Computed values

With r²SCAN, we obtain for La2Ni2SbAs (P-6m2) a color coordinate L* of 72, an a* value of 1, a b* of 9 and a colour coordinate C* (CIELAB) of 9.